We ran DFT-HSE06 on Ba3MnTi2O9 in P63mc and found that its calculated direct band gap is 3.77 eV.
When FrFe(SO4)2 in P-3 is calculated with r2SCAN+U, the calculated direct band gap is 2.60 eV and the calculated E_g^SOC is 2.57 eV.
We ran DFT-HSE06 on MnPtO4 in I41md and found that its calculated direct band gap is 1.48 eV and its calculated E_g^SOC is 1.28 eV.
We ran DFT-HSE06 on Sr4Ti3Nb2O15 in R-3m and found that its calculated direct band gap is 3.19 eV and its calculated E_g^SOC is 3.10 eV.
We ran r2SCAN+rVV10 on Mg2GeBr6 in P-31m and found that its calculated direct band gap is 3.46 eV.
When brannerite UTi2O6 is calculated with DFT-HSE06, the calculated direct band gap is 2.50 eV.
We ran DFT-HSE06 on CrMoO4Cl in C2/m and found that its calculated direct band gap is 3.87 eV.
When Sr2(HF)2(HF2)2(PF6)F in P4122 is calculated with DFT-r2SCAN, the calculated direct band gap is 8.55 eV.
We ran DFT-HSE06 on C10H5BrO3 in P-1 and found that its calculated direct band gap is 3.57 eV and its calculated E_g^SOC is 3.50 eV.
When ordered AgTe0.5Se0.5S in Cc is calculated with DFT-HSE06, the calculated direct band gap is 1.89 eV, the calculated E_g^SOC is 1.80 eV and the calculated smallest same-k valence-to-conduction gap with SOC is 1.86 eV.
We ran DFT-HSE06 on Ca2CrRuO6 in P21/c and found that its calculated direct band gap is 1.96 eV.
We ran DFT-HSE06 on C15H14BrN3O2S in P-1 and found that its calculated direct band gap is 3.14 eV and its calculated E_g^SOC is 3.11 eV.
When ZnSnF6 in P-31c is calculated with DFT-HSE06, the calculated direct band gap is 6.35 eV, the calculated E_g^SOC is 6.35 eV and the calculated smallest same-k valence-to-conduction gap with SOC is 6.35 eV.
We ran r2SCAN+rVV10 on Sn5S2Br6 in C2/m and found that its calculated direct band gap is 1.64 eV and its calculated E_g^SOC is 1.57 eV.
We ran DFT-HSE06 on AgAuS4 in P2/c and found that its calculated direct band gap is 1.57 eV, its calculated E_g^SOC is 1.05 eV and its calculated smallest same-k valence-to-conduction gap with SOC is 1.59 eV.
When C26H28O4 in P-1 is calculated with DFT-HSE06, the calculated direct band gap is 3.41 eV and the calculated E_g^SOC is 3.39 eV.
When KNa4Br5 in C2/m is calculated with DFT-HSE06, the calculated direct band gap is 5.46 eV, the calculated E_g^SOC is 5.28 eV and the calculated smallest same-k valence-to-conduction gap with SOC is 5.28 eV.
We ran DFT-HSE06 on C4H16Cl2CuN4O8 in P-1 and found that its calculated direct band gap is 5.14 eV.
We ran DFT-HSE06 on BaHgOsO6 in C2 and found that its calculated direct band gap is 2.47 eV, its calculated E_g^SOC is 2.29 eV and its calculated smallest same-k valence-to-conduction gap with SOC is 2.37 eV.
We ran DFT-HSE06 on NaTlCeS3 in P2_1/m and found that its calculated direct band gap is 1.49 eV, its calculated E_g^SOC is 1.32 eV and its calculated smallest same-k valence-to-conduction gap with SOC is 1.38 eV.
We ran r2SCAN+U on Mg2NiWO6 in P2_1/c and found that its calculated direct band gap is 3.21 eV and its calculated E_g^SOC is 3.03 eV.
We ran DFT-HSE06 on ordered Na1.5Li0.5PtO3 in C2/m and found that its calculated direct band gap is 3.78 eV, its calculated E_g^SOC is 3.52 eV and its calculated smallest same-k valence-to-conduction gap with SOC is 3.67 eV.
We ran DFT-HSE06 on K2NaInH6 in Fm-3m and found that its calculated direct band gap is 2.63 eV and its calculated E_g^SOC is 2.21 eV.
We ran DFT-HSE06 on C12H10CdN2O4 in I4122 and found that its calculated direct band gap is 4.10 eV and its calculated E_g^SOC is 4.01 eV.